Relaxed structures from a DFT study of RuCl2 adsorbed on Ru/Si-terminated CsCl-type RuSi(110) precovered with 14.4 Si per nm²

They can include metastable forms and reference structures, such as a clean host or a free molecule. Learned potentials proposed many of the starting structures, and made any amorphous part.

A slab (Cl2Ru33Si46), relaxed in rev-vdW-DF2 with the first 32 atoms held:
81
Lattice="10.1525 0 0 -3.3842 9.5719 0 0 0 25" pbc="T T F"
Ru 0.846 1.196 6
Si 3.384 1.196 6
Ru 5.922 1.196 6
Si 8.46 1.196 6
Si 0 3.59 6
Ru 2.538 3.59 6
Si 5.076 3.59 6
Ru 7.614 3.59 6
Ru -0.846 5.982 6
Si 1.692 5.982 6
Ru 4.23 5.982 6
Si 6.768 5.982 6
Si -1.692 8.375 6
Ru 0.846 8.375 6
Si 3.384 8.375 6
Ru 5.922 8.375 6
Si 0 0 8.072
Ru 2.538 0 8.072
Si 5.076 0 8.072
Ru 7.614 0 8.072
Ru -0.846 2.393 8.072
Si 1.692 2.393 8.072
Ru 4.23 2.393 8.072
Si 6.768 2.393 8.072
Si -1.692 4.786 8.072
Ru 0.846 4.786 8.072
Si 3.384 4.786 8.072
Ru 5.922 4.786 8.072
Ru -2.538 7.179 8.072
Si 0 7.179 8.072
Ru 2.538 7.179 8.072
Si 5.076 7.179 8.072
Si 3.394 1.183 10.108
Ru 5.917 1.217 10.117
Si 5.062 3.583 10.113
Ru 7.61 3.61 10.128
Ru 4.225 5.971 10.116
Ru 0.845 8.372 10.099
Si 3.401 8.393 10.123
Ru 0.858 1.175 10.153
Si 8.498 1.214 10.153
Si 0.007 3.595 10.175
Ru 2.511 3.594 10.192
Ru -0.846 5.985 10.2
Si 1.705 5.987 10.175
Si 6.762 5.982 10.157
Si -1.712 8.353 10.157
Ru 5.934 8.367 10.166
Si 5.103 0.002 12.095
Si 6.8 2.426 12.119
Ru 2.573 7.28 12.133
Ru 7.643 0.088 12.195
Si 1.735 2.276 12.177
Ru 4.219 2.342 12.249
Ru -0.833 2.48 12.179
Si -1.685 4.794 12.232
Si 3.393 4.79 12.215
Ru 5.836 4.766 12.162
Si 0.044 7.173 12.198
Si 5.047 7.191 12.171
Ru -0.841 9.485 12.166
Si 0.008 0.043 12.381
Ru 0.853 4.867 12.395
Ru 7.554 7.131 12.358
Si 0.74 3.018 14.186
Si 5.687 3.194 14.212
Si 3.886 0.52 14.266
Si 7.729 1.708 14.309
Si 6.913 5.32 14.299
Si -1.225 8.286 14.321
Si 3.716 7.199 14.367
Si 2.874 9.376 14.353
Si 3.306 2.835 14.536
Si 2.411 5.223 14.487
Si 6.114 7.503 14.476
Si 0.214 6.12 14.567
Si 0.165 0.121 14.932
Si -1.28 4.43 15.261
Ru -0.691 2.192 15.776
Cl -0.036 0.356 17.259
Cl 8.666 4.188 17.412

A slab (Cl2Ru33Si46), relaxed in rev-vdW-DF2 with the first 32 atoms held:
81
Lattice="10.1525 0 0 -3.3842 9.5719 0 0 0 25" pbc="T T F"
Ru 0.846 1.196 6
Si 3.384 1.196 6
Ru 5.922 1.196 6
Si 8.46 1.196 6
Si 0 3.59 6
Ru 2.538 3.59 6
Si 5.076 3.59 6
Ru 7.614 3.59 6
Ru -0.846 5.982 6
Si 1.692 5.982 6
Ru 4.23 5.982 6
Si 6.768 5.982 6
Si -1.692 8.375 6
Ru 0.846 8.375 6
Si 3.384 8.375 6
Ru 5.922 8.375 6
Si 0 0 8.072
Ru 2.538 0 8.072
Si 5.076 0 8.072
Ru 7.614 0 8.072
Ru -0.846 2.393 8.072
Si 1.692 2.393 8.072
Ru 4.23 2.393 8.072
Si 6.768 2.393 8.072
Si -1.692 4.786 8.072
Ru 0.846 4.786 8.072
Si 3.384 4.786 8.072
Ru 5.922 4.786 8.072
Ru -2.538 7.179 8.072
Si 0 7.179 8.072
Ru 2.538 7.179 8.072
Si 5.076 7.179 8.072
Si -0.015 3.546 10.12
Ru 2.551 3.599 10.109
Si 5.108 3.62 10.102
Ru 7.622 3.554 10.136
Si 1.661 5.944 10.147
Ru -0.867 5.976 10.126
Si 6.799 6.021 10.135
Si -1.689 8.409 10.138
Ru 5.912 8.397 10.137
Ru 0.864 1.2 10.2
Si 3.41 1.229 10.17
Ru 5.92 1.172 10.153
Si 8.447 1.153 10.189
Ru 4.222 5.996 10.152
Si 3.368 8.334 10.168
Ru 0.799 8.383 10.159
Ru 0.74 4.603 12.14
Si 1.751 9.452 12.129
Si 1.818 2.405 12.203
Si 6.759 2.405 12.162
Ru 4.316 2.577 12.17
Si -1.67 4.747 12.154
Si 3.398 4.805 12.193
Ru 6.012 4.895 12.193
Ru 2.346 7.009 12.242
Si -0.062 7.129 12.19
Si 5.128 7.15 12.162
Ru -2.479 7.322 12.181
Si 0.024 0.004 12.263
Ru 9.186 2.264 12.307
Ru 4.144 9.381 12.253
Ru 2.671 0.173 12.359
Si 4.252 1.022 14.1
Si 0.64 3.236 14.184
Si 7.388 5.689 14.249
Si 7.805 1.973 14.426
Si 6.101 3.717 14.441
Si -0.433 5.232 14.416
Si 6.412 0.092 14.525
Si 3.738 3.583 14.539
Si 3.044 5.989 14.476
Si 0.954 7.145 14.494
Si 4.514 7.846 14.474
Si 7.001 8.014 14.493
Si -0.136 1.017 14.617
Si -0.893 8.78 14.78
Ru 2.243 1.736 15.085
Cl 2.791 3.296 16.855
Cl -0.809 9.433 16.911

A slab (Cl2Ru33Si46), relaxed in rev-vdW-DF2 with the first 32 atoms held:
81
Lattice="10.1525 0 0 -3.3842 9.5719 0 0 0 25" pbc="T T F"
Ru 0.846 1.196 6
Si 3.384 1.196 6
Ru 5.922 1.196 6
Si 8.46 1.196 6
Si 0 3.59 6
Ru 2.538 3.59 6
Si 5.076 3.59 6
Ru 7.614 3.59 6
Ru -0.846 5.982 6
Si 1.692 5.982 6
Ru 4.23 5.982 6
Si 6.768 5.982 6
Si -1.692 8.375 6
Ru 0.846 8.375 6
Si 3.384 8.375 6
Ru 5.922 8.375 6
Si 0 0 8.072
Ru 2.538 0 8.072
Si 5.076 0 8.072
Ru 7.614 0 8.072
Ru -0.846 2.393 8.072
Si 1.692 2.393 8.072
Ru 4.23 2.393 8.072
Si 6.768 2.393 8.072
Si -1.692 4.786 8.072
Ru 0.846 4.786 8.072
Si 3.384 4.786 8.072
Ru 5.922 4.786 8.072
Ru -2.538 7.179 8.072
Si 0 7.179 8.072
Ru 2.538 7.179 8.072
Si 5.076 7.179 8.072
Ru 0.85 1.203 10.117
Si 3.369 1.174 10.13
Ru 5.92 1.195 10.129
Si 8.485 1.228 10.143
Ru 7.589 3.611 10.117
Ru -0.826 5.987 10.143
Si 6.743 5.96 10.138
Si -1.718 8.347 10.108
Ru 0.864 8.368 10.145
Ru 5.921 8.381 10.109
Si 0.024 3.612 10.152
Ru 2.519 3.604 10.166
Si 5.06 3.551 10.168
Si 1.719 6.006 10.208
Ru 4.24 5.966 10.203
Si 3.384 8.377 10.198
Si 8.428 4.801 12.119
Si 0.022 0.023 12.17
Ru 7.703 0.119 12.172
Ru 4.173 2.252 12.19
Si 6.806 2.384 12.153
Ru -0.81 2.546 12.153
Si 3.414 4.672 12.215
Ru 7.542 7.093 12.181
Si 0.011 7.197 12.155
Si 5.11 7.311 12.151
Ru -0.952 9.485 12.152
Si 1.764 9.549 12.191
Si 1.689 2.311 12.283
Ru 5.884 4.672 12.306
Ru 0.88 4.883 12.31
Ru 2.589 7.263 12.304
Si 4.271 6.209 14.085
Si -1.26 8.03 14.214
Si 3.576 0.431 14.252
Si -0.65 4.272 14.32
Si 9.266 0.306 14.417
Si 7.065 0.994 14.413
Si 0.537 2.232 14.441
Si 5.953 3.158 14.449
Si 2.299 4.585 14.38
Si 7.228 5.149 14.404
Si 0.491 6.381 14.462
Si 6.524 7.449 14.474
Si 3.666 2.717 14.604
Si 2.161 8.849 14.872
Ru 2.534 6.624 15.552
Cl 2.158 8.646 17.111
Cl 3.102 5.289 17.364

A slab (Cl2Ru33Si46), relaxed in rev-vdW-DF2 with the first 32 atoms held:
81
Lattice="10.1525 0 0 -3.3842 9.5719 0 0 0 25" pbc="T T F"
Ru 0.846 1.196 6
Si 3.384 1.196 6
Ru 5.922 1.196 6
Si 8.46 1.196 6
Si 0 3.59 6
Ru 2.538 3.59 6
Si 5.076 3.59 6
Ru 7.614 3.59 6
Ru -0.846 5.982 6
Si 1.692 5.982 6
Ru 4.23 5.982 6
Si 6.768 5.982 6
Si -1.692 8.375 6
Ru 0.846 8.375 6
Si 3.384 8.375 6
Ru 5.922 8.375 6
Si 0 0 8.072
Ru 2.538 0 8.072
Si 5.076 0 8.072
Ru 7.614 0 8.072
Ru -0.846 2.393 8.072
Si 1.692 2.393 8.072
Ru 4.23 2.393 8.072
Si 6.768 2.393 8.072
Si -1.692 4.786 8.072
Ru 0.846 4.786 8.072
Si 3.384 4.786 8.072
Ru 5.922 4.786 8.072
Ru -2.538 7.179 8.072
Si 0 7.179 8.072
Ru 2.538 7.179 8.072
Si 5.076 7.179 8.072
Ru 0.852 1.188 10.137
Si 3.41 1.242 10.138
Si -0.025 3.541 10.143
Ru 2.55 3.589 10.127
Si 5.093 3.627 10.13
Ru 7.603 3.581 10.108
Ru -0.858 5.983 10.133
Si 6.806 6.02 10.147
Si -1.685 8.399 10.148
Ru 0.818 8.382 10.143
Si 8.439 1.144 10.178
Ru 5.916 1.183 10.155
Si 1.67 5.948 10.158
Ru 4.232 5.987 10.151
Si 3.364 8.346 10.193
Ru 5.924 8.382 10.156
Si 6.731 2.408 12.12
Si -1.648 4.741 12.147
Ru 2.61 0.153 12.226
Ru 9.174 2.278 12.174
Si 1.685 2.386 12.174
Ru 4.303 2.529 12.235
Ru 0.766 4.641 12.165
Si 3.422 4.796 12.212
Ru 6.028 4.887 12.195
Ru 2.405 7.048 12.208
Si 0.01 7.151 12.219
Si 5.111 7.162 12.177
Ru -2.431 7.309 12.237
Si 1.733 9.488 12.178
Si 0.044 0.016 12.334
Ru 4.154 9.434 12.286
Si 3.887 1.027 14.2
Si 7.619 1.747 14.328
Si 7.462 5.557 14.344
Si 1.082 3.279 14.437
Si 6.041 3.627 14.381
Si -0.265 5.198 14.396
Si 3.299 5.996 14.414
Si -0.996 8.654 14.382
Si -0.208 1.276 14.477
Si 3.62 3.44 14.542
Si 4.59 7.987 14.464
Si 1.212 7.093 14.572
Si 6.984 7.862 14.609
Si 3.006 9.529 15.226
Ru 0.797 8.995 15.831
Cl 6.239 0.146 17.414
Cl -0.592 8.315 17.554

A slab (Cl2Ru33Si46), relaxed in rev-vdW-DF2 with the first 32 atoms held:
81
Lattice="10.1525 0 0 -3.3842 9.5719 0 0 0 25" pbc="T T F"
Ru 0.846 1.196 6
Si 3.384 1.196 6
Ru 5.922 1.196 6
Si 8.46 1.196 6
Si 0 3.59 6
Ru 2.538 3.59 6
Si 5.076 3.59 6
Ru 7.614 3.59 6
Ru -0.846 5.982 6
Si 1.692 5.982 6
Ru 4.23 5.982 6
Si 6.768 5.982 6
Si -1.692 8.375 6
Ru 0.846 8.375 6
Si 3.384 8.375 6
Ru 5.922 8.375 6
Si 0 0 8.072
Ru 2.538 0 8.072
Si 5.076 0 8.072
Ru 7.614 0 8.072
Ru -0.846 2.393 8.072
Si 1.692 2.393 8.072
Ru 4.23 2.393 8.072
Si 6.768 2.393 8.072
Si -1.692 4.786 8.072
Ru 0.846 4.786 8.072
Si 3.384 4.786 8.072
Ru 5.922 4.786 8.072
Ru -2.538 7.179 8.072
Si 0 7.179 8.072
Ru 2.538 7.179 8.072
Si 5.076 7.179 8.072
Si 3.421 1.18 10.127
Ru 5.936 1.197 10.149
Si 5.062 3.589 10.126
Ru 7.598 3.601 10.125
Ru -0.842 5.97 10.149
Ru 4.228 5.984 10.121
Si 6.764 5.996 10.125
Si -1.664 8.347 10.127
Ru 0.859 8.366 10.083
Ru 0.867 1.182 10.159
Si 8.465 1.208 10.204
Si -0.01 3.581 10.204
Ru 2.5 3.603 10.176
Si 1.691 5.976 10.162
Si 3.39 8.379 10.162
Ru 5.897 8.407 10.176
Ru 2.505 7.202 12.142
Si 1.774 2.263 12.158
Ru 4.245 2.409 12.202
Si 6.753 2.436 12.179
Ru 9.216 2.457 12.208
Si 3.381 4.773 12.204
Ru 5.862 4.829 12.174
Si 8.414 4.786 12.178
Si 0.026 7.157 12.183
Si 5.087 7.186 12.204
Ru 7.603 7.16 12.203
Si -3.234 9.538 12.158
Ru -0.752 9.506 12.17
Si 1.722 9.555 12.182
Ru 7.558 0.06 12.358
Ru 0.77 4.819 12.359
Si 9.347 0.488 14.177
Si 0.967 2.99 14.179
Si 5.604 3.516 14.245
Si 7.016 5.511 14.244
Si 3.818 0.552 14.367
Si 2.689 5.601 14.366
Si 4.077 7.563 14.367
Si -0.94 8.183 14.368
Si 3.354 2.88 14.542
Si 0.442 6.202 14.541
Si 6.863 7.844 14.542
Si 2.761 9.481 14.541
Si 7.337 1.902 14.596
Si -1.038 4.412 14.591
Ru -0.74 2.319 15.631
Cl 8.656 0.792 17.263
Cl 0.473 3.523 17.258
